Calculated properties

Task: estimate the ωB97M-V//ωB97X-D3(BJ) result for the gas-phase dissociation Hf(OMe)4(AsH3)⁻ (rearranged) → Hf(OMe)4⁻ + AsH3 (remark: not checked against measurements).
Answer: ΔE_diss(0 K) 0.91 eV

Q: What does ωB97M-V//ωB97X-D3(BJ) give for the gas-phase dissociation MnMe(CO)4⁻ → Mn(CO)4⁻ + CH3 (remark: not checked against measurements; far from the other functionals)?
A: The ΔE_diss(0 K) is 2.17 eV.

Q: What does ωB97M-V//ωB97X-D3(BJ) give for the gas-phase dissociation SiMe(OEt)⁻ → SiMe + OEt⁻ (remark: not checked against measurements; more diffuse functions might bind the anion more; the ion is at best metastable)?
A: The ΔE_diss(0 K) is 3.16 eV.

Task: estimate the ωB97M-V//ωB97X-D3(BJ) result for the gas-phase dissociation CH2FCN⁻ (much stretched) → CH2FC⁻ (as loosely held pieces) + N (parent molecule: fluoroacetonitrile) (remark: not checked against measurements).
Answer: ΔE_diss(0 K) 4.45 eV

Task: estimate the ωB97M-V//ωB97X-D3(BJ) result for the gas-phase dissociation GaMe(SH)⁻ → Ga(SH) + CH3⁻ (remark: not checked against measurements).
Answer: ΔE_diss(0 K) 2.75 eV

Q: What does ωB97M-V//ωB97X-D3(BJ) give for the gas-phase fragmentation of IrI3⁺ to I⁺ and neutral IrI2 (remark: not checked against measurements; includes a large, rough spin-orbit shift; a ground state's spin is unsure)?
A: The ΔE_diss(0 K) is 3.14 eV.

Q: What does ωB97M-V//ωB97X-D3(BJ) give for gas-phase fragmentation of the SnF2Cl2⁻ anion to F⁻ and neutral SnFCl2 (remark: not checked against measurements)?
A: The ΔE_diss(0 K) is 3.80 eV.

Task: estimate the ωB97M-V//ωB97X-D3(BJ) result for the gas-phase dissociation Co(O)H2⁻ → Co(O)H + H⁻ (remark: not checked against measurements; the double hybrid and the other functionals disagree; a ground state's spin is unsure).
Answer: ΔE_diss(0 K) 3.26 eV

Task: estimate the ωB97M-V//ωB97X-D3(BJ) result for the gas-phase dissociation TaF4(OiPr)⁺ → TaF4 + OiPr⁺ (rearranged) (remark: not checked against measurements).
Answer: ΔE_diss(0 K) 0.08 eV

Q: What does ωB97M-V//ωB97X-D3(BJ) give for the gas-phase dissociation Sb(OMe)⁻ → Sb + OCH3⁻ (remark: not checked against measurements)?
A: The ΔE_diss(0 K) is 2.18 eV.

Q: What does ωB97M-V//ωB97X-D3(BJ) give for the gas-phase dissociation Fe(CO)3(NCMe)⁻ → Fe(CO)3⁻ + MeCN (NCMe: acetonitrile) (remark: not checked against measurements; a ground state's spin is unsure)?
A: The ΔE_diss(0 K) is 0.34 eV.

Task: estimate the ωB97M-V//ωB97X-D3(BJ) result for the gas-phase dissociation InH(OEt)⁻ → InH + OEt⁻ (remark: not checked against measurements).
Answer: ΔE_diss(0 K) 2.08 eV

Task: estimate the ωB97M-V//ωB97X-D3(BJ) result for gas-phase fragmentation of the SeO2Cl2⁻ anion to O⁻ and neutral SeOCl2 (remark: not checked against measurements).
Answer: ΔE_diss(0 K) 4.26 eV

Q: What does ωB97M-V//ωB97X-D3(BJ) give for the gas-phase dissociation SiF3(StBu)⁺ → SiF3⁺ + StBu (remark: not checked against measurements)?
A: The ΔE_diss(0 K) is 3.75 eV.

Task: estimate the ωB97M-V//ωB97X-D3(BJ) result for the fragmentation of gaseous C5F12⁺ to CF3CF2CF2CF2CF2⁺ and a neutral F atom (parent molecule: perfluoropentane) (remark: not checked against measurements).
Answer: ΔE_diss(0 K) 2.26 eV

Q: What does ωB97M-V//ωB97X-D3(BJ) give for Sn(SH)4⁻(g) → Sn(SH)3(g) + SH⁻(g) (remark: not checked against measurements)?
A: The ΔE_diss(0 K) is 2.14 eV.

Q: What does ωB97M-V//ωB97X-D3(BJ) give for SnOI⁻ formation by gas-phase elimination of atomic I from SnOI2⁻ (remark: not checked against measurements)?
A: The ΔE_diss(0 K) is 1.38 eV.

Q: What does ωB97M-V//ωB97X-D3(BJ) give for the gas-phase dissociation LaCl3(SMe2)⁺ → LaCl2(SMe2) + Cl⁺ (remark: not checked against measurements)?
A: The ΔE_diss(0 K) is 9.75 eV.

Q: What does ωB97M-V//ωB97X-D3(BJ) give for SeOCl⁻ formation by gas-phase elimination of atomic O from SeO2Cl⁻ (remark: not checked against measurements; a ground state's spin is unsure)?
A: The ΔE_diss(0 K) is 4.69 eV.

Task: estimate the ωB97M-V//ωB97X-D3(BJ) result for the gas-phase fragmentation of SiHFClBr⁺ to Br⁺ and neutral SiHFCl (remark: not checked against measurements).
Answer: ΔE_diss(0 K) 4.88 eV

Q: What does ωB97M-V//ωB97X-D3(BJ) give for gas-phase fragmentation of the TaCl3⁻ anion to Cl⁻ and neutral TaCl2 (remark: not checked against measurements; a ground state's spin is unsure)?
A: The ΔE_diss(0 K) is 2.65 eV.

Q: What does ωB97M-V//ωB97X-D3(BJ) give for the gas-phase dissociation nBuOH⁺ (rearranged) → nBu⁺ (rearranged) + OH (parent molecule: 1-butanol) (remark: not checked against measurements)?
A: The ΔE_diss(0 K) is 1.51 eV.

Q: What does ωB97M-V//ωB97X-D3(BJ) give for the gas-phase dissociation Mo(iPrCp)H2⁺ (rearranged) → MoH2⁺ (rearranged) + iPrCp (remark: not checked against measurements)?
A: The ΔE_diss(0 K) is 4.18 eV.

Q: What does ωB97M-V//ωB97X-D3(BJ) give for gas-phase NH2 elimination from TiCl2(NH2)2⁻ yielding TiCl2(NH2)⁻ (remark: not checked against measurements; unsure, as CCSD(T) disagrees)?
A: The ΔE_diss(0 K) is 3.71 eV.